DFT results

With rMS-RPBEl, we obtain for Ta4NbVN6 (space group P-6) an electronic density of states near the Fermi level (within about 0.4 eV) of 0.184 states/eV per atom.
With HSE06 hybrid DFT, we obtain for TaMnS4 (tantalum manganese sulfide) (space group P2/m, #10) an electronic density of states near the Fermi level (within about 0.4 eV) of 0.194 states/eV per atom, a spin polarization around the Fermi energy of 70.67 % and a highest spin moment of any atom of 3.886 μ_B.
Calculations on FeTiF6 (iron titanium fluoride) (space group P-1, #2) with DFT (PBEsol) (remark: not the ground state) yield an electronic density of states near the Fermi level (within about 0.4 eV) of 0.494 states/eV per atom and a highest spin moment of any atom of 3.638 μ_B.
With HSE06+D3(BJ), we obtain for HfV3S3Se5 (space group Pm, #6) an electronic density of states near the Fermi level (within about 0.4 eV) of 0.210 states/eV per atom, a spin polarization around the Fermi energy of 53.71 % and a highest spin moment of any atom of 1.540 μ_B.